Simulation summary

formula	space group	method	remark	lowest plasmon energy ħω_p (highest-conductivity or averaged polarization) [eV]
BaSrPt	F-43m	r²SCAN, for the best-conducting or the mean polarisation	above a zero of ε1 at 0.23 eV that is too damped to count	2.53